DFT results

crystal	symmetry	method	result	measured
orthorhombic Zn2RhZr	Pmmn	r²SCAN	elastic constant C11 240 GPa; elastic constant C12 109 GPa; elastic constant C13 100 GPa; elastic constant C22 196 GPa; elastic constant C23 116 GPa; elastic constant C33 185 GPa	-
zincblende AgI	-	r2SCAN+rVV10	electron effective mass m* 0.21 m₀	AgI (phase not stated): electron mass = 0.53 m_e (weighted average over directions)
monoclinic SnZnSbAs	Cc	GW (G0W0 from HSE06)	computed Eg 0.59 eV	-
monoclinic PuSeS	P21/c	r²SCAN	Drude plasma energy ħΩ_p 2.29 eV; root mean square (RMS) electron velocity on the Fermi surface 2.37 ×10⁵ m/s; ρλ 37.4 ×10⁻¹⁶ Ω m²; lowest plasma frequency ωp 0.38 eV; maximum plasma frequency 3.11 eV; figure of merit ρλ along the optimal transport axis 22.9 ×10⁻¹⁶ Ω m²	-
tetragonal Ga2Rh2Ba	I4/mmm	r²SCAN	ε″ (interband, 0.5 eV) 44; ε″ (interband, 0.75 eV) 42; ε″ (interband, 1 eV) 35; ε″ (interband, 1.25 eV) 28; ε″ (interband, 1.5 eV) 23; ε″ (interband, 2 eV) 18	-
monoclinic MoPbP2O8	C2/c	r2SCAN+U shifted to the HSE06 gap	refractive index at 589 nm approximately along c* 1.89; b-axis refractive index at 589 nm 1.90; index of refraction at 6° to the a-axis for a wavelength of 589 nm 3.50	-
tetragonal Mg12Sr	I4/mmm	r²SCAN	L* value 94; CIE 1976 a* coordinate 0.00; b* (CIELAB color) 0.00; C* value in CIELAB color space 0.00	-
orthorhombic GaNi3Nb2	Fmmm	r²SCAN	DOS at the Fermi level 0.56 per eV per atom	-
monoclinic PuNpO6Br2	C2/m	HSE	computed Eg 0.00 eV	-
monoclinic Sn4Pt2Ni	C2/m	r²SCAN	hyperbolic spectral bandwidth Δ(ħω) 0.00 eV; mean ε2 over 800–2500 nm (interband only, no Drude term) 48	-
KPaN2	R-3m	r²SCAN	valence-band separation Ev1 − Ev2 0.10 eV	-
tetragonal MnTiSc2Si2	P-4m2	r²SCAN	elastic constant C11 146 GPa; elastic constant C12 76.5 GPa; elastic constant C13 61.2 GPa; elastic constant C33 205 GPa; elastic constant C44 69.3 GPa; elastic constant C66 92.4 GPa	-